Q: What does rSCAN give for the (1 0 0) surface of hafnium oxide (HfO2) (Pca21, orthorhombic) (film 7.8 angstroms in thickness)?
A: The EA is 2.93 eV.
As measured, HfO2 (phase not stated) has an electron affinity of 2.5 eV.

Q: What does DFT-PBEsol give for ordered Co2As0.75P0.25 (Pm, monoclinic) (remark: doubtful)?
A: The E_f is -0.31 eV/atom.

Task: estimate the optB88-vdW result for the (10-11) surface of GeBi2Se2Te2 (R-3m, rhombohedral) (film 10.7 angstroms in thickness).
Answer: E_surf 0.33 J m⁻²

Q: What does DFT-PBEsol give for neutral V_Hf in PtHfSi (Pnma, orthorhombic) (periodic cell with 24 atoms)?
A: The mean outward NN displacement Δr around the defect is -0.029 Å and the largest displacement magnitude among host-lattice atoms is 0.134 Å.

Q: What does DFT-PBEsol give for the (0 0 1) surface of NiNaSe2 (C2/c, monoclinic) (film 7.3 angstroms in thickness)?
A: The E_surf is 0.52 J m⁻².

Task: estimate the DFT-PBEsol result for SbTe (P-3m1, trigonal).
Answer: lattice constant a 4.296 Å, lattice parameter c 23.34 Å, ρ 6.661 g/cm^3, average nearest-neighbor distance 3.018 Å and minimum interatomic distance 2.929 Å
In experiments on it, a = 4.26, c = 23.9 Å (BiSe type).

Q: What does DFT-PBE give for the (010) surface of Sn5Sb (Cm) (6.0 Å film) (remark: doubtful)?
A: The density of states within about 0.2 eV of the Fermi energy is 0.432 states/eV per atom.

Task: estimate the HSE06@PBE result for the (10-10) surface of 4H-silicon carbide (10.7 Å film with H-terminated surfaces).
Answer: EA 2.03 eV